DFT results

Within r²SCAN+SOC, holes in monoclinic TaInSrO5 in C2/c, No. 15 is found to have a Seebeck coefficient S at T = 600 K and doping concentration 1e+18 cm⁻³ of 762 μV K⁻¹, a Seebeck coefficient S at T = 600 K and doping concentration 1e+19 cm⁻³ of 564 μV K⁻¹, a Seebeck coefficient S at T = 600 K and doping concentration 1e+20 cm⁻³ of 366 μV K⁻¹ and a Seebeck coefficient S at T = 600 K and doping concentration 1e+21 cm⁻³ of 171 μV K⁻¹. Conduction electrons in monoclinic CaSb2O4 in C2/m, No. 12 was studied in r²SCAN+SOC, where its Seebeck coefficient S at T = 600 K and doping concentration 1e+18 cm⁻³ equals -686 μV K⁻¹, its Seebeck coefficient S at T = 600 K and doping concentration 1e+19 cm⁻³ equals -488 μV K⁻¹, its Seebeck coefficient S at T = 600 K and doping concentration 1e+20 cm⁻³ equals -294 μV K⁻¹ and its Seebeck coefficient S at T = 600 K and doping concentration 1e+21 cm⁻³ equals -133 μV K⁻¹. Within r²SCAN+SOC, electrons in Ba3Ga2HfO8 in P-3m1 is found to have a Seebeck coefficient S at T = 600 K and doping concentration 1e+18 cm⁻³ of -477 μV K⁻¹, a Seebeck coefficient S at T = 600 K and doping concentration 1e+19 cm⁻³ of -282 μV K⁻¹, a Seebeck coefficient S at T = 600 K and doping concentration 1e+20 cm⁻³ of -111 μV K⁻¹ and a Seebeck coefficient S at T = 600 K and doping concentration 1e+21 cm⁻³ of -54 μV K⁻¹. Within HSE06+SOC, holes in Al2WO6 in P-31m is found to have a Seebeck coefficient S at T = 600 K and doping concentration 1e+18 cm⁻³ of 640 μV K⁻¹, a Seebeck coefficient S at T = 600 K and doping concentration 1e+19 cm⁻³ of 443 μV K⁻¹, a Seebeck coefficient S at T = 600 K and doping concentration 1e+20 cm⁻³ of 256 μV K⁻¹ and a Seebeck coefficient S at T = 600 K and doping concentration 1e+21 cm⁻³ of 130 μV K⁻¹. Within HSE06+SOC, holes in hexagonal NiZr2P2 in P63/mmc, No. 194 is found to have a Seebeck coefficient S at T = 600 K and doping concentration 1e+18 cm⁻³ of -16 μV K⁻¹, a Seebeck coefficient S at T = 600 K and doping concentration 1e+19 cm⁻³ of -16 μV K⁻¹, a Seebeck coefficient S at T = 600 K and doping concentration 1e+20 cm⁻³ of -14 μV K⁻¹ and a Seebeck coefficient S at T = 600 K and doping concentration 1e+21 cm⁻³ of 0 μV K⁻¹. Electrons in MgSiO3 post-perovskite in Cmcm was studied in r²SCAN+SOC, where its Seebeck coefficient S at T = 600 K and doping concentration 1e+18 cm⁻³ equals -466 μV K⁻¹, its Seebeck coefficient S at T = 600 K and doping concentration 1e+19 cm⁻³ equals -272 μV K⁻¹ and its Seebeck coefficient S at T = 600 K and doping concentration 1e+20 cm⁻³ equals -106 μV K⁻¹. Within r²SCAN+SOC, conduction electrons in monoclinic BiAg2LaS4 in P2/m, No. 10 (remark: The undoped crystal's own electrons and holes change the coefficient by 10 μV/K or more up to 10¹⁹ per cm³ at 900 K, and the second set's often at heavier doping and lower temperature too. Those values hang on the gap, and on giving electrons and holes the same relaxation time. r2SCAN usually makes a gap too narrow. HSE06 gives these bands a gap of 1.05 eV) is found to have a Seebeck coefficient S at T = 600 K and doping concentration 1e+18 cm⁻³ of -556 μV K⁻¹, a Seebeck coefficient S at T = 600 K and doping concentration 1e+19 cm⁻³ of -364 μV K⁻¹, a Seebeck coefficient S at T = 600 K and doping concentration 1e+20 cm⁻³ of -184 μV K⁻¹ and a Seebeck coefficient S at T = 600 K and doping concentration 1e+21 cm⁻³ of -54 μV K⁻¹. Electrons in AgI in F-43m was studied in r²SCAN+SOC, where its Seebeck coefficient S at T = 600 K and doping concentration 1e+18 cm⁻³ equals -380 μV K⁻¹, its Seebeck coefficient S at T = 600 K and doping concentration 1e+19 cm⁻³ equals -193 μV K⁻¹ and its Seebeck coefficient S at T = 600 K and doping concentration 1e+20 cm⁻³ equals -63 μV K⁻¹. Within r²SCAN+SOC, holes in orthorhombic PdZn2O4 in Imma, No. 74 (remark: The undoped crystal's own electrons and holes change the coefficient by 10 μV/K or more up to 10¹⁸ per cm³ at 300 K, up to 10²⁰ at 600 K and up to 10²⁰ at 900 K, and the second set's often at heavier doping and lower temperature too. Those values, of which some even have their sign reversed, hang on the gap, and on giving electrons and holes the same relaxation time. r2SCAN usually makes a gap too narrow. HSE06 gives these bands a gap of 1.53 eV) is found to have a Seebeck coefficient S at T = 600 K and doping concentration 1e+18 cm⁻³ of -152 μV K⁻¹, a Seebeck coefficient S at T = 600 K and doping concentration 1e+19 cm⁻³ of 16 μV K⁻¹, a Seebeck coefficient S at T = 600 K and doping concentration 1e+20 cm⁻³ of 262 μV K⁻¹ and a Seebeck coefficient S at T = 600 K and doping concentration 1e+21 cm⁻³ of 116 μV K⁻¹. Holes in rhombohedral Ga2BaAs2O7 in R32, No. 155 was studied in r²SCAN+SOC, where its Seebeck coefficient S at T = 600 K and doping concentration 1e+18 cm⁻³ equals 833 μV K⁻¹, its Seebeck coefficient S at T = 600 K and doping concentration 1e+19 cm⁻³ equals 635 μV K⁻¹, its Seebeck coefficient S at T = 600 K and doping concentration 1e+20 cm⁻³ equals 436 μV K⁻¹ and its Seebeck coefficient S at T = 600 K and doping concentration 1e+21 cm⁻³ equals 240 μV K⁻¹. Conduction electrons in rhombohedral ordered InSe0.5S0.5 in R3m, No. 160 was studied in r²SCAN+SOC (remark: The undoped crystal's own electrons and holes change the coefficient by 10 μV/K or more up to 10¹⁸ per cm³ at 300 K, up to 10¹⁹ at 600 K and up to 10²⁰ at 900 K, and the second set's often at heavier doping and lower temperature too. Those values hang on the gap, and on giving electrons and holes the same relaxation time. r2SCAN usually makes a gap too narrow. HSE06 gives these bands a gap of 0.49 eV), where its Seebeck coefficient S at T = 600 K and doping concentration 1e+18 cm⁻³ equals -79 μV K⁻¹, its Seebeck coefficient S at T = 600 K and doping concentration 1e+19 cm⁻³ equals -269 μV K⁻¹, its Seebeck coefficient S at T = 600 K and doping concentration 1e+20 cm⁻³ equals -208 μV K⁻¹ and its Seebeck coefficient S at T = 600 K and doping concentration 1e+21 cm⁻³ equals -92 μV K⁻¹. Within r²SCAN+SOC, conduction electrons in monoclinic IrAgS2 in P21/m, No. 11 (remark: The undoped crystal's own electrons and holes change the coefficient by 10 μV/K or more up to 10¹⁸ per cm³ at 900 K, and the second set's often at heavier doping and lower temperature too. Those values hang on the gap, and on giving electrons and holes the same relaxation time. r2SCAN usually makes a gap too narrow. HSE06 gives these bands a gap of 1.82 eV) is found to have a Seebeck coefficient S at T = 600 K and doping concentration 1e+18 cm⁻³ of -619 μV K⁻¹, a Seebeck coefficient S at T = 600 K and doping concentration 1e+19 cm⁻³ of -421 μV K⁻¹, a Seebeck coefficient S at T = 600 K and doping concentration 1e+20 cm⁻³ of -230 μV K⁻¹ and a Seebeck coefficient S at T = 600 K and doping concentration 1e+21 cm⁻³ of -84 μV K⁻¹.